We ran r2SCAN+rVV10 on SiH2I2 adsorbed on bare CoSi2(111), ending in a Si-Co-Si trilayer (coverage 0.91 per nm², intact) (remark: at best metastable, as a reacted form is lower in r2SCAN+rVV10) and found that its shortest bond from adsorbate I to surface Co is 2.68 Å, its largest change in I-Si bond length on adsorption is 0.100 Å and its largest change in Si-H bond length on adsorption is 0.003 Å.
When SiF2I2* on Co/Si-terminated CoSi(100) is calculated with rev-vdW-DF2, the shortest bond from adsorbate I to surface Co is 2.59 Å, the longest F-Si bond length within the adsorbate is 1.60 Å and the Si-I bond length within the adsorbate is 2.50 Å.